DFT results

| crystal | symmetry | case | functional | result |
|---|---|---|---|---|
| Sc₂CoGa₈ intermetallic | P4/mmm, no. 123 | start: r²SCAN | G₀W₀@r2SCAN | τe at 2 eV (G₀W₀) 12.1 fs; electron inelastic mean free path λ at 2 eV in the G0W0 approximation 4.3 nm; τh at 2 eV (G₀W₀) 6.7 fs; hot-hole inelastic mean free path λh at 2 eV from one-shot GW 2.5 nm; electron inelastic mean free path λ at 5 eV in the G0W0 approximation 1.0 nm |
| L10 NiCu | P4/mmm | - | G₀W₀@r2SCAN | τe at 2 eV (G₀W₀) 5.8 fs; electron inelastic mean free path λ at 2 eV in the G0W0 approximation 6.6 nm; electron inelastic mean free path λ at 5 eV in the G0W0 approximation 2.1 nm; τh at 2 eV (G₀W₀) 1.6 fs; hot-hole inelastic mean free path λh at 2 eV from one-shot GW 0.4 nm |
| molybdenum aluminum silicide (Mo₃Al₂Si₄) | C2, no. 5 | - | G₀W₀@r2SCAN | τe at 2 eV (G₀W₀) 9.6 fs; electron inelastic mean free path λ at 2 eV in the G0W0 approximation 2.4 nm; electron inelastic mean free path λ at 5 eV in the G0W0 approximation 1.2 nm; τh at 2 eV (G₀W₀) 6.3 fs; hot-hole inelastic mean free path λh at 2 eV from one-shot GW 1.2 nm |
| Hf₃SiC | Cmcm, no. 63 | - | G₀W₀@r2SCAN | τe at 2 eV (G₀W₀) 7.1 fs; electron inelastic mean free path λ at 2 eV in the G0W0 approximation 2.7 nm; electron inelastic mean free path λ at 5 eV in the G0W0 approximation 0.7 nm; τh at 2 eV (G₀W₀) 7.1 fs; hot-hole inelastic mean free path λh at 2 eV from one-shot GW 1.7 nm |
| Sc₂GeAs | Cmcm, no. 63 | - | G₀W₀@r2SCAN | τe at 2 eV (G₀W₀) 8.0 fs; electron inelastic mean free path λ at 2 eV in the G0W0 approximation 2.3 nm; electron inelastic mean free path λ at 5 eV in the G0W0 approximation 0.7 nm; τh at 2 eV (G₀W₀) 10.5 fs; hot-hole inelastic mean free path λh at 2 eV from one-shot GW 3.4 nm |
| ScMo intermetallic | Pm3̄m, no. 221 | - | G₀W₀@r2SCAN | τe at 2 eV (G₀W₀) 5.1 fs; electron inelastic mean free path λ at 2 eV in the G0W0 approximation 2.2 nm; electron inelastic mean free path λ at 5 eV in the G0W0 approximation 0.5 nm; τh at 2 eV (G₀W₀) 2.1 fs; hot-hole inelastic mean free path λh at 2 eV from one-shot GW 0.6 nm |
| ZnAl₄ intermetallic | R3̄m, no. 166 | - | G₀W₀@r2SCAN | τe at 2 eV (G₀W₀) 16.1 fs; electron inelastic mean free path λ at 2 eV in the G0W0 approximation 23.0 nm; electron inelastic mean free path λ at 5 eV in the G0W0 approximation 4.5 nm; τh at 2 eV (G₀W₀) 11.3 fs; hot-hole inelastic mean free path λh at 2 eV from one-shot GW 15.1 nm |
| Ba₂RhCu intermetallic | P6₃/mmc, no. 194 | - | G₀W₀@r2SCAN | τe at 2 eV (G₀W₀) 3.32 fs; electron inelastic mean free path λ at 2 eV in the G0W0 approximation 1.0 nm; electron inelastic mean free path λ at 5 eV in the G0W0 approximation 0.4 nm; τh at 2 eV (G₀W₀) 3.2 fs; hot-hole inelastic mean free path λh at 2 eV from one-shot GW 0.4 nm |